Q: What does PET-OMat-S+D3(BJ) (machine-learned potential) give for zinc-blende tin carbide?
A: The atomic volume is 16.0 Å³ per atom.

Task: estimate the LDA result for monoclinic SnGeBi₄Te₈ in No. 12.
Answer: atomic volume 32.0 Å³ per atom

Task: estimate the PET-MAD-S 1.6 (machine-learned potential) result for orthorhombic TaNbCTe in No. 44.
Answer: atomic volume 16.6 Å³ per atom

Task: estimate the PET-OMat-S (machine-learned potential) result for tetragonal Ti₂Sb in No. 139.
Answer: atomic volume 19.1 Å³ per atom